Calculated properties

With r2SCAN+rVV10, we obtain for AlMe3 adsorbed on α-cristobalite SiO2(101) with 4.9 Si-H per nm² (coverage 0.61 per nm², intact) a min. d(Al–O), adsorbate Al to surface O of 2.20 Å and a largest change in Al–C bond distance upon adsorption of 0.020 Å. Calculations on AlHMe2 adsorbed on amorphous Al2O3 with 7.2 OH per nm² (coverage 0.90 per nm², intact) with r2SCAN+rVV10 (remark: one small patch, and a learned potential made the glass; the surface is metastable, as it has a lower form; a bond of the surface opens) yield a min. d(Al–O), adsorbate Al to surface O of 1.88 Å, a largest change in Al–H bond distance upon adsorption of 0.053 Å and a largest change in Al–C bond distance upon adsorption of 0.032 Å.